We ran PBEsol on InGaNb2O8 (P2) and found that its orientationally averaged electronic relative permittivity εr,∞ is 5.394 and its n∞ (orientational average) is 2.323.
We ran r²SCAN on Pb4TeSO10 (Cm) and found that its orientationally averaged electronic relative permittivity εr,∞ is 4.128 and its n∞ (orientational average) is 2.032.
We ran PBEsol on RbCdInBr6 (P312) and found that its orientationally averaged electronic relative permittivity εr,∞ is 3.295 and its n∞ (orientational average) is 1.815.
When Na2LiNb3Rh3In3 (Imm2) is calculated with PBEsol (remark: doubtful), the orientationally averaged electronic relative permittivity εr,∞ is 28.74 and the n∞ (orientational average) is 5.361.
When Mg2ZnV2O8 (C2/m) is calculated with r²SCAN+D3(BJ)-ATM, the orientationally averaged electronic relative permittivity εr,∞ is 3.811 and the n∞ (orientational average) is 1.952.
When Pb3ZnSTe3 (Amm2) is calculated with PBEsol (remark: doubtful), the orientationally averaged electronic relative permittivity εr,∞ is 17.91 and the n∞ (orientational average) is 4.232.
When AgCd2AlS4 (I-42m) is calculated with PBEsol (remark: doubtful), the orientationally averaged electronic relative permittivity εr,∞ is 6.197 and the n∞ (orientational average) is 2.489.
We ran PBEsol on wakefieldite (yttrium vanadate) and found that its orientationally averaged electronic relative permittivity εr,∞ is 4.319, its n∞ (orientational average) is 2.078 and its birefringence Δn (ne − no) is 0.210. When YVO4 (I41/amd) is measured, the refractive index is 2.1 (tetragonal, single crystal, average index) and the size of the birefringence is 0.2268 (single crystal, at 589 nm, positive uniaxial).
We ran PBEsol on BaLaNO (Pmc21) and found that its orientationally averaged electronic relative permittivity εr,∞ is 5.776 and its n∞ (orientational average) is 2.403.
We ran r²SCAN on CaMg2Hg3O6 (C2/m) and found that its orientationally averaged electronic relative permittivity εr,∞ is 4.510 and its n∞ (orientational average) is 2.124.
We ran PBEsol on Pb2ScBiO6 (R-3) and found that its orientationally averaged electronic relative permittivity εr,∞ is 6.822 and its n∞ (orientational average) is 2.612.
When NaH2I (P21/m) is calculated with N12, the orientationally averaged electronic relative permittivity εr,∞ is 2.628 and the n∞ (orientational average) is 1.621.
We ran r²SCAN+D3(BJ)-ATM on brannerite-type thorium titanate and found that its orientationally averaged electronic relative permittivity εr,∞ is 5.052 and its n∞ (orientational average) is 2.248.
We ran PBEsol on Zr4Rh4Sb3As (P-43m) (remark: doubtful) and found that its orientationally averaged electronic relative permittivity εr,∞ is 16.52 and its n∞ (orientational average) is 4.064.
We ran PBEsol on Na2YScSe4 (P2/m) and found that its orientationally averaged electronic relative permittivity εr,∞ is 6.769 and its n∞ (orientational average) is 2.602.
When ScAl2In3N6 (P31m) is calculated with PBEsol (remark: doubtful), the orientationally averaged electronic relative permittivity εr,∞ is 6.448 and the n∞ (orientational average) is 2.539.
When SrPo (Fm-3m) is calculated with r²SCAN, the orientationally averaged electronic relative permittivity εr,∞ is 6.104, the n∞ (orientational average) is 2.471 and the birefringence Δn (ne − no) is 0.000.
We ran GAM on Sn2PtS6 (C2/m) and found that its orientationally averaged electronic relative permittivity εr,∞ is 7.745 and its n∞ (orientational average) is 2.783.
When Ca2BiSbO6 (R-3) is calculated with r²SCAN, the orientationally averaged electronic relative permittivity εr,∞ is 4.508 and the n∞ (orientational average) is 2.123.
We ran PBEsol on Na4CuAgCl6 (Cmmm) and found that its orientationally averaged electronic relative permittivity εr,∞ is 3.516 and its n∞ (orientational average) is 1.875.
When pyrite-type zinc diselenide is calculated with PBEsol (remark: doubtful), the orientationally averaged electronic relative permittivity εr,∞ is 13.82 and the n∞ (orientational average) is 3.718.
We ran HLE16 on BaSr2CaSb2O (I4mm) and found that its orientationally averaged electronic relative permittivity εr,∞ is 7.189 and its n∞ (orientational average) is 2.681.
When La4N2SSe2 (C2/m) is calculated with PBEsol (remark: doubtful), the orientationally averaged electronic relative permittivity εr,∞ is 8.132 and the n∞ (orientational average) is 2.852.
We ran PBEsol on CsRbOsO4 (I-4) and found that its orientationally averaged electronic relative permittivity εr,∞ is 2.533 and its n∞ (orientational average) is 1.591.
We ran PBEsol on H2MgHgO2F2 (Pm) and found that its orientationally averaged electronic relative permittivity εr,∞ is 3.283 and its n∞ (orientational average) is 1.812.
We ran PBEsol on Sb2Te2O7 (C2/m) and found that its orientationally averaged electronic relative permittivity εr,∞ is 5.556 and its n∞ (orientational average) is 2.357.
We ran PBEsol on Ca3PBr2Cl (P4/mmm) and found that its orientationally averaged electronic relative permittivity εr,∞ is 5.035 and its n∞ (orientational average) is 2.244.
We ran PBEsol on Na3HClF (C2/m) and found that its orientationally averaged electronic relative permittivity εr,∞ is 2.518 and its n∞ (orientational average) is 1.587.
We ran PBEsol on MgCu2SiS2TeSe (Cm) (remark: doubtful) and found that its orientationally averaged electronic relative permittivity εr,∞ is 8.339 and its n∞ (orientational average) is 2.888.
When Zn3Al3AsP2S3 (Cm) is calculated with PBEsol, the orientationally averaged electronic relative permittivity εr,∞ is 7.338 and the n∞ (orientational average) is 2.709.
When K2NaInI4 (P2/m) is calculated with PBEsol, the orientationally averaged electronic relative permittivity εr,∞ is 3.837 and the n∞ (orientational average) is 1.959.
When Al3InO4 (Amm2) is calculated with SG4, the orientationally averaged electronic relative permittivity εr,∞ is 4.659 and the n∞ (orientational average) is 2.158.